Task: estimate the r2SCAN meta-GGA result for Mo8O15N in P1, triclinic.
Answer: Young's modulus E 338 GPa

Q: What does r2SCAN+rVV10 give for Sn21Au21Pt4Sc25Sb4 in R3m, rhombohedral?
A: The Young's modulus E is 137 GPa.

Task: estimate the r2SCAN+rVV10 result for AlZnCuAgSe4 in I-4, tetragonal.
Answer: Young's modulus E 43 GPa

Q: What does r2SCAN meta-GGA give for ordered ZnSb1.5As0.5 in P21/c, monoclinic?
A: The Young's modulus E is 66 GPa.

Task: estimate the r2SCAN meta-GGA result for Zn2Pt4Ca2Sr3P6 in P-3m1, trigonal.
Answer: Young's modulus E 111 GPa